* BaO6PbZr2 [Cm, No. 8]: MACE-MPA-0+D3(BJ) (machine-learned potential) (remark: doubtful) lowest zone-center optical phonon frequency (negative if imaginary) -38.25 cm-1
* ZrTe2, sheet, +1% uniaxial strain along a shortest lattice vector, other dimensions held: GGA-PBE lowest zone-center optical phonon frequency (negative if imaginary) 95.34 cm-1
* rutile GeO2 [P42/mnm], +0.5% biaxial strain in the (001) plane: GGA-PBE lowest zone-center optical phonon frequency (negative if imaginary) 152.6 cm-1
* I2LiNaO6 [Pc, No. 7]: MACE-MPA-0 (machine-learned potential) lowest zone-center optical phonon frequency (negative if imaginary) 18.99 cm-1
* wurtzite zinc(II) oxide [P63mc, No. 186], ε_[11-20] = +1%, uniaxial: DFT-LDA lowest zone-center optical phonon frequency (negative if imaginary) 86.93 cm-1
* ordered Ge0.5Si0.5O2 [P2, No. 3]: GGA-PBEsol lowest zone-center optical phonon frequency (negative if imaginary) 62.11 cm-1, average ε∞ 2.816, long-wavelength index of refraction (isotropic average) 1.678
* ordered Ge1.5Si1.5N4 [P-6, No. 174]: GGA-PBE lowest zone-center optical phonon frequency (negative if imaginary) 137.0 cm-1
* W2MoSi6 [C222], -1% uniaxial strain along [001]: optB88-vdW lowest zone-center optical phonon frequency (negative if imaginary) 145.9 cm-1
* AgCd4GaO6 [P2/m, No. 10]: MACE-MPA-0 (machine-learned potential) lowest zone-center optical phonon frequency (negative if imaginary) -103.8 cm-1
* AlNaSi [P4/nmm, No. 129], biaxially strained by +1.5% in the (001) plane: GGA-PBEsol lowest zone-center optical phonon frequency (negative if imaginary) 106.4 cm-1
* ordered NiS0.5Se0.5 [P4mm, No. 99]: DFT-LDA (remark: doubtful: it relaxed to a cell whose proportions differ from the given one's by over 8%) lowest zone-center optical phonon frequency (negative if imaginary) 157.1 cm-1
* NbSeTe, ultrathin sheet: DFT-LDA lowest zone-center optical phonon frequency (negative if imaginary) 105.8 cm-1
* ordered W0.5Mo0.5 [Cmme, No. 67], under an applied pressure of 6 GPa: vdW-DF-cx lowest zone-center optical phonon frequency (negative if imaginary) 107.8 cm-1
* CdKSb [P4/nmm, No. 129], uniaxially strained by +1.5% along [110], zero transverse strain: r²SCAN (remark: doubtful) lowest zone-center optical phonon frequency (negative if imaginary) 24.64 cm-1
* Cd2MgS4Zn [Pm, No. 6]: PET-OMat-S (machine-learned potential) lowest zone-center optical phonon frequency (negative if imaginary) 44.97 cm-1
* Ta3Mg [Pm-3n]: PET-OMAD-S (machine-learned potential) lowest zone-center optical phonon frequency (negative if imaginary) 78.05 cm-1